Computed values

As measured, W0.5Mo0.5S2 (alloy, P63/mmc) has a smallest direct gap of 1.86 eV (300 K, A exciton transition energy, exciton binding not added). r2SCAN+rVV10 gives ordered W0.5Mo0.5S2 (#51) a theoretical least direct gap of 1.67 eV.

HSE06 predicts that chalcopyrite As2GeMg has a theoretical least direct gap of 1.51 eV.

HSE06+D3 predicts that SnGeO3 (R-3) has a theoretical least direct gap of 3.86 eV, a density of 5.60 g/cm³ and an energy above competing phases of 20 meV/atom.

r2SCAN gives Al4Ca3Mg2P2Si4 (#12) a theoretical least direct gap of 0.77 eV.

HSE06 predicts that AgAl3Sb2Te2 (P-4m2) has a theoretical least direct gap of 1.61 eV.

HSE06 predicts that CuTe3ThTl (#63) has a theoretical least direct gap of 1.71 eV.

HSE06 gives CsSbO(OH)4 (P-1) a theoretical least direct gap of 5.45 eV.

HSE06 gives C2F6N2O6Si (#164) a theoretical least direct gap of 4.72 eV.

HSE06 predicts that Mg2S3Zn (#9) has a theoretical least direct gap of 4.12 eV.

HSE06 predicts that Tl2LaBr5 (Pnma) has a theoretical least direct gap of 3.86 eV.

HSE06 gives B6O12W (#148) a theoretical least direct gap of 4.99 eV.

HSE06 gives Cs2Ni2O3 (C2/m) a theoretical least direct gap of 2.75 eV, a theoretical band gap with spin-orbit coupling of 2.74 eV, a density of 3.92 g/cm³ and an energy above competing phases of 143 meV/atom.